Computed values

Co2Hf2Si in Cmmm, No. 65; r2SCAN; largest spin moment within a sphere 0.90 μB
CaO3Tc in Pnma, No. 62; r2SCAN; largest spin moment within a sphere 1.53 μB; mean spin splitting in the top 1 eV of filled states 0.023 eV; mean spin splitting in the bottom 1 eV of empty states 0.009 eV; best other order less best altermagnet 26 meV per magnetic atom
LaNi6Y2 in P6/mmm, No. 191; r2SCAN; largest spin moment within a sphere 0.41 μB
Cu2La4MoO12Zn in C2/m, No. 12; r²SCAN+U; largest spin moment within a sphere 0.62 μB; best other order less best altermagnet -0.3 meV per magnetic atom
InMnS3Zr in Cmcm, No. 63; r2SCAN; largest spin moment within a sphere 3.76 μB
Ga2NiPt6 in C2/m, No. 12; r2SCAN; largest spin moment within a sphere 1.04 μB
K4Np3O12Sr in Im-3m, No. 229; r²SCAN+U; largest spin moment within a sphere 0.96 μB
CrHf3S8 in R-3m, No. 166; r²SCAN+rVV10; largest spin moment within a sphere 2.63 μB
BiTi3 in Cmcm, No. 63; r2SCAN; largest spin moment within a sphere 0.86 μB
CaAgMgF6 in P42nm; r2SCAN; largest spin moment within a sphere 0.60 μB; best other order less best altermagnet -6.8 meV per magnetic atom
Al3Ge2MnSc3 in P-62m, No. 189; r2SCAN; largest spin moment within a sphere 2.88 μB
CrIn2Rh4Sc in P4/mmm, No. 123; r2SCAN; largest spin moment within a sphere 3.21 μB
CsTe5TiU in Pmma, No. 51; r²SCAN+rVV10; largest spin moment within a sphere 2.28 μB
CoO4Re in Cmmm, No. 65; r²SCAN+U; largest spin moment within a sphere 2.54 μB
CoNiRhIr in R3m; r2SCAN; largest spin moment within a sphere 2.11 μB
CFe2SiY in Cmcm, No. 63; r2SCAN; largest spin moment within a sphere 1.85 μB; best other order less best altermagnet -123 meV per magnetic atom
BiBr6CuK in C2, No. 5; r²SCAN+U+rVV10; largest spin moment within a sphere 0.51 μB
KZnMnBr5 in C2/c; r²SCAN+U+rVV10; largest spin moment within a sphere 4.50 μB; best other order less best altermagnet -0.5 meV per magnetic atom
Sc5GaSn3 in P63/mcm; r2SCAN; largest spin moment within a sphere 0.20 μB
KTlCuBr4 in P-1; r²SCAN+U+rVV10; largest spin moment within a sphere 0.43 μB
La6CoCl10 in P-1; r²SCAN+rVV10; largest spin moment within a sphere 0.49 μB
La4RuAu3 in P4/mmm; r2SCAN; largest spin moment within a sphere 0.49 μB
Cs3KNp2Se6 in C2/m; r²SCAN+rVV10; largest spin moment within a sphere 3.01 μB
CoGa5U in P4/mmm, No. 123; r2SCAN; largest spin moment within a sphere 2.16 μB
PuSbTe in P4/nmm, No. 129; r²SCAN+rVV10; largest spin moment within a sphere 4.97 μB
Co3Hf2Ni4 in Fmmm, No. 69; r2SCAN; largest spin moment within a sphere 1.66 μB
Ba3Mo2O9Y in Cm, No. 8; r²SCAN+U; largest spin moment within a sphere 1.01 μB
Ba2FeS3 in Pnma, No. 62; r²SCAN+rVV10; largest spin moment within a sphere 3.19 μB; best other order less best altermagnet -28 meV per magnetic atom
Pd8VZn2 in C2/m, No. 12; r2SCAN; largest spin moment within a sphere 1.70 μB
CoGe2La2 in C2/m, No. 12; r2SCAN; largest spin moment within a sphere 1.52 μB
CoFrO2 in Cmcm, No. 63; r²SCAN+U; largest spin moment within a sphere 1.72 μB
Br2Cl2Na2V in Cmmm, No. 65; r²SCAN+U+rVV10; largest spin moment within a sphere 2.52 μB